First-principles data

PET-OMat-S (machine-learned potential) predicts that Ti2NbTaSi4 [Pmmm] has a softest optical mode frequency at q = 0 (negative if unstable) of -30.65 cm^-1.
PET-OMat-S (machine-learned potential) predicts that RbAgCl2 [P4/mmm] has a softest optical mode frequency at q = 0 (negative if unstable) of -97.23 cm^-1.
DFT-r2SCAN gives BiF3 (bismuth trifluoride) [Pm-3m] a bulk modulus B of 76 GPa.
DFT-PBE gives La2Co12As7 [P-6] a volume of 14 Å³ per atom.
PBE+D3(BJ) gives orthorhombic silicon disulfide ((001) plane strained biaxially by +1.6%) a longest Si bond length in the first coordination shell of 2.143 Å and a strain perpendicular to the (001) plane of -0.012 %.
DFT-PBEsol predicts that Ir2CoAl3 [C2/m] (+2.4% uniaxial deformation along [010], cell otherwise fixed) (remark: doubtful) has an electronic density of states near the Fermi level (within about 0.4 eV) of 0.347 states/eV per atom and a spin polarization around the Fermi energy of 11.75 %.
DFT-PBE gives Pb2HfTiO6 [Pmm2] ((100) plane strained biaxially by +1.2%) a volume of 14 Å³ per atom.
DFT-r2SCAN predicts that Cs2NaFe3F12 [C2/m] has a largest atomic spin magnetic moment of 4.280 Bohr magnetons.